Calculated properties

At the DFT (PBEsol) level, BaSr3Zn4O8 (Pm) shows an E_form of -2.14 eV per atom.

At the SOGGA level, ZrTi2Ag3Zn3In3 (Cmm2) shows an E_form of -0.17 eV per atom.

According to DFT (PBEsol), Cd2Zn3STe4 (R3m) has an E_form of -0.40 eV per atom.

According to DFT (r2SCAN), ScTiCu4Al2 (P4/mmm) has an E_form of -0.41 eV per atom.

According to MS2, HfZr2N3 (P-6m2) has an E_form of -1.83 eV per atom.

At the DFT-LDA level, HgAlSF (P3m1) shows an E_form of -1.51 eV per atom.

According to r2SCAN+SOC, Hg2SnSiP4 (I-4) has an E_form of -0.09 eV per atom.

At the DFT-LDA level, SnGe5Si2 (Cmm2) shows an E_form of 0.06 eV per atom.

According to DFT (PBEsol), WNi4 (R-3m) has an E_form of 0.17 eV per atom.

At the PET-OMAD-S (machine-learned potential) level, LaPdGaSi (R3m) shows an E_form of -0.86 eV per atom.

At the DFT (r2SCAN) level, Ga2Al2P3Sb (P3m1) shows an E_form of -0.48 eV per atom.

At the hybrid DFT (HSE06) level, NaLi3Cl4 (Imm2) shows an E_form of -1.91 eV per atom.

At the SevenNet-0 (machine-learned potential) level, KZrAsO5 (C2/c) shows an E_form of -2.25 eV per atom.

According to MS1, KScSe2 (R-3m) has an E_form of -1.75 eV per atom.

At the DFT-LDA level, InGa4As4P (Imm2) shows an E_form of -0.30 eV per atom.

At the PET-OMAD-S (machine-learned potential) level, B3PAsSb (Cm) shows an E_form of 0.01 eV per atom.

At the DFT (PBEsol) level, PbTe3 (P4/mmm) shows an E_form of -0.14 eV per atom.

At the rSCAN level, chalcopyrite copper thiogallate shows an E_form of -0.73 eV per atom.

At the DFT (r2SCAN) level, Y2AuAg3 (P4mm) shows an E_form of -0.50 eV per atom.

According to MS2, VNi (P4/mmm) has an E_form of -0.19 eV per atom.

At the DFT-LDA level, YSH (P-6m2) shows an E_form of -1.79 eV per atom.

According to DFT (PBEsol), In3PAs2 (Cmc2_1) has an E_form of -0.19 eV per atom.

According to r2SCAN-L, Hf2InN (R3m) has an E_form of -1.08 eV per atom.

At the DFT (PBEsol) level, Sn2CuIn (P4/mmm) shows an E_form of 0.20 eV per atom.

At the PET-MAD-S 1.6 (machine-learned potential) level, Mg3Zn3S2Se2Te2 (P1) shows an E_form of -1.07 eV per atom.

At the SevenNet-l3i5 (machine-learned potential) level, Pt5ZnAl2 (Cmmm) shows an E_form of -0.80 eV per atom.

According to TM, L21 MnRh2Sb has an E_form of -0.43 eV per atom.

At the DFT (r2SCAN) level, pyrochlore Y2Hf2O7 (Fd-3m) shows an E_form of -3.84 eV per atom.

At the PET-OMat-S (machine-learned potential) level, TiIrGa5 (P4/mmm) shows an E_form of -0.37 eV per atom.

According to r2SCAN+rVV10, strontium yttrate (Cmcm) (remark: doubtful: it includes the strain energy of another functional's geometry) has an E_form of -3.67 eV per atom.

At the MS1 level, In4N2PSb (P3m1) shows an E_form of 0.22 eV per atom.

According to MACE-MPA-0 (machine-learned potential), WNi2Au (P4/mmm) has an E_form of 0.03 eV per atom.